DFT results

1. C2H2 on the Si-precovered (7.3 atoms nm⁻²), Si-terminated tetragonal MoSi2(112) surface, 1.24 nm² cell: rev-vdW-DF2 (remark: this method missed its lab check on clean surfaces; the surface itself rearranges; the layer rearranges into a lower form than its reference; the search may have missed a lower arrangement of the layer) adsorbate binding energy (negative = attractive) -2.50 eV, ΔE_ads relative to the clean surface (positive = weaker adsorption) -0.18 eV
2. gas-phase dissociative ionization e⁻ + Ti(MeCp)I3 → TiI3 + MeCp⁺ + 2 e⁻: r2SCAN-D4//ωB97X-D3(BJ) (remark: not checked against measurements; the double hybrid and the other functionals disagree; a ground state's spin is unsure) thermochemical onset at 0 K 11.14 eV